DFT results

C40 TaSi2 (space group No. 180) by DFT-PBE -> electronic density of states near the Fermi level (within about 0.2 eV) 0.339 states/eV per atom
NbCrP (niobium chromium phosphide) (space group No. 62), (001) face, d_slab = 3.7 Å by DFT-PBE -> electronic density of states near the Fermi level (within about 0.2 eV) 0.960 states/eV per atom, maximum local spin moment 0.364 μ_B
NiSi (nickel silicide) (space group No. 59), (010) face, d_slab = 9.8 Å by DFT-PBEsol -> electronic density of states near the Fermi level (within about 0.2 eV) 0.362 states/eV per atom
β-tin-type InSb (space group I-4m2), (100) surface, 8.7 Å film by PW91 -> electronic density of states near the Fermi level (within about 0.2 eV) 0.450 states/eV per atom
Au-Al compound Au2Al, thin (001)-oriented layer, approximately 9 Å thick, with Ga on the outermost Au sites by DFT-PBE -> electronic density of states near the Fermi level (within about 0.2 eV) 0.333 states/eV per atom
PdSe2 (palladium selenide) (space group No. 205), (010) face, d_slab = 9.4 Å by DFT-r2SCAN -> electronic density of states near the Fermi level (within about 0.2 eV) 0.394 states/eV per atom
Nb-V-Sn compound Nb2VSn (space group No. 40), (010) face, d_slab = 3.7 Å by DFT (LDA) -> electronic density of states near the Fermi level (within about 0.2 eV) 1.179 states/eV per atom
MoP (space group P63/mmc), (10-10) surface, 14.0 Å film by DFT-r2SCAN -> electronic density of states near the Fermi level (within about 0.2 eV) 0.468 states/eV per atom
rutile VO2 (space group No. 136), (001) face, d_slab = 8.2 Å by DFT (LDA) -> electronic density of states near the Fermi level (within about 0.2 eV) 0.509 states/eV per atom
Hf3Zr3SiC2N3 (space group No. 8), (010) face, d_slab = 15.0 Å by DFT-r2SCAN -> electronic density of states near the Fermi level (within about 0.2 eV) 0.291 states/eV per atom
hcp Cd (space group No. 194), (0001) face, d_slab = 15.9 Å by DFT-r2SCAN -> electronic density of states near the Fermi level (within about 0.2 eV) 0.204 states/eV per atom
GeO2, thin (001)-oriented layer, approximately 7 Å thick, with Nb on the outermost Ge sites by DFT-PBEsol -> electronic density of states near the Fermi level (within about 0.2 eV) 0.348 states/eV per atom
fluorite-type PtAl2 (space group No. 225), (111) face, d_slab = 3.4 Å by PBEsol+SOC -> electronic density of states near the Fermi level (within about 0.2 eV) 0.541 states/eV per atom
WVO4 (space group Cmmm), (100) surface, 13.3 Å film by RPBE -> electronic density of states near the Fermi level (within about 0.2 eV) 0.353 states/eV per atom, spin polarisation of the electronic states near the Fermi level 61.39 %, maximum local spin moment 1.788 μ_B
Mg-Cu compound MgCu (space group No. 99) by DFT-PBEsol (remark: doubtful) -> electronic density of states near the Fermi level (within about 0.2 eV) 0.330 states/eV per atom
TiTaSi4 (titanium tantalum silicide) (space group No. 22), (110) face, d_slab = 6.2 Å by DFT-PBEsol -> electronic density of states near the Fermi level (within about 0.2 eV) 0.659 states/eV per atom